| Compound | Symmetry | Case | Theory | Remark | Energy of formation [eV/atom] | experiment |
|---|---|---|---|---|---|---|
| rhombohedral AgTaS3 | R3c | - | DFT-PBEsol | - | -0.59 | - |
| trigonal magnesium orthosilicate (Mg2SiO4) | P-3m1 | - | DFT-PBEsol | - | -2.83 | Mg2SiO4 (Pnma): formation enthalpy = -2176.9 kJ/mol (single crystal, 298.15 K, HF solution calorimetry) |
| tetragonal TlYSn2O6 | I-42m | - | DFT-PBEsol | - | -1.93 | - |
| Fe3In2 | R-3m | - | DFT-PBEsol | - | 0.11 | - |
| tetragonal Mo5B2Si | I4/mcm | - | DFT-PBEsol | - | -0.46 | - |
| cubic SrCaHf2O6 | Fm-3m | - | DFT-PBEsol | - | -3.41 | - |
| tetragonal WRe2O9 | P4/mmm | - | SCAN | doubtful: it includes the strain energy of another functional's geometry | -1.83 | - |
| CdBr2 | - | sheet | PBEsol+D3(BJ) | - | -1.02 | - |
| HfMoN2 | P-3m1 | P-3m1 order with 8% unlike pairs | DFT-r2SCAN | - | -0.99 | - |
| tetragonal TiCo2PdSi8 | P4/mmm | - | DFT-r2SCAN | doubtful: it includes the strain energy of another functional's geometry | -0.31 | - |
| Hg6SeTe5 | P2/m | - | PET-OMAD-S (machine-learned potential) | - | -0.07 | - |
| ordered WSe0.5S1.5 | - | two-dimensional structure | DFT-PBEsol | - | -0.86 | - |